| Compound | Method | Remark | Specific resistance [fΩ m²] | Mean electron reflection probability [%] | Landauer conductance per area [×10¹⁵ S/m²] |
|---|---|---|---|---|---|
| Σ99 (557)[1-10] symmetric tilt grain boundary in fcc Al | LAK + Landauer transport | the same calculation in r2SCAN missed its lab check | 0.365 | 33.4 | 0.9156 |